the reaction H2* → 2 H* on Mo(110) precovered with 2.3 (Cp) per nm² (1.75 nm² cell) was studied in harmonic transition-state theory on optB88-vdW//rev-vdW-DF2 (remark: the same calculation in rev-vdW-DF2 missed its lab check on clean surfaces' barriers; an adsorbed state may be short-lived), where its log10 of the forward rate constant in s⁻¹ (200 °C) equals 13.0, its log10 of the forward rate constant in s⁻¹ (300 °C) equals 13.1 and its log10 of the forward rate constant in s⁻¹ (400 °C) equals 13.1. the elementary step cyclo[C(CH2CH3)(O)CCHCHCH]* + O* -> cyclo[C(CH2CH3)(O)CCCHCH]* + OH* on the Ru(10-15) surface was studied in harmonic transition-state theory on rev-vdW-DF2 (remark: this method missed its lab check on barriers), where its log10 of the forward rate constant in s⁻¹ (200 °C, per site at unit coverages) equals -1.8, its log10 of the forward rate constant in s⁻¹ (300 °C, per site at unit coverages) equals 0.9, its log10 of the forward rate constant in s⁻¹ (400 °C, per site at unit coverages) equals 2.7 and its log10 of the backward rate constant in s⁻¹ (300 °C, per site at unit coverages) equals 1.7.